LaZnPb (P6_3/mmc, no. 194) was studied in DFT (r2SCAN), where its cell volume per atom equals 27.2 A^3/atom.
Within HSE06+D3, Sr3Pb5TeBr14 (Cm, no. 8) is found to have a heat of formation of -1.47 eV per atom.